First-principles data

Crystal, Space group, System, Method, Remark, Result
Li4AuBr5, R3m, -, r2SCAN meta-GGA, without LO-TO splitting, highest zone-center phonon frequency 368 cm⁻¹
orthorhombic ordered W₀.₇₅Mo₀.₂₅, Cmcm, -, r2SCAN meta-GGA, -, volume 16 Å³ per atom
tetragonal RbKCaH₄, I4mm, -, revTPSS, -, volume 20 Å³ per atom
monoclinic Cs₂Ga₂As₂O, C2/m, +4.5% shear strain between [100] and [010], DFT-LDA, -, theoretical band gap 0.9 eV
rhombohedral Al₇P₃As₃Sb, R3m, -, r2SCAN meta-GGA, -, volume 23 Å³ per atom
BiAuTe2, R-3m, -, GGA-PBEsol, doubtful, hole mass (harmonic mean over directions) 0.545 m_e
Au5In, R32, -, GGA-PBEsol, -, resistivity at 300 K 8 μΩ cm
hexagonal Ca₂Cu₂PAs, P6̄m2, +0.8% uniaxial strain along [1-100], GGA-PBEsol, -, theoretical band gap 0.0 eV
tetragonal ZnTiN₂, I4̄2d, -, DFT-LDA, -, hole mass (harmonic mean over directions) 0.936 m_e
tetragonal NiAgCu₂, P4mm, -, r2SCAN meta-GGA, -, "density of states within about 0.2 eV of the Fermi level 0.487 states/eV per atom; mean Fermi velocity 5.461 10⁵ m/s; Drude plasma energy (mean over directions) 5.963 eV; Drude plasma energy (in the basal plane) 5.925 eV; Drude plasma energy (along c) 6.040 eV; resistivity times mean free path, ρλ (mean over directions) 8.914 10⁻¹⁶ Ω m²"
YIn5Bi2O14, C2/m, -, SevenNet-0 (machine-learned potential), -, formation energy -1.5 eV per atom
hexagonal YCu₂Al₃, P6/mmm, -, r2SCAN meta-GGA, -, "resistivity times mean free path, ρλ (along c) 22.65 10⁻¹⁶ Ω m²"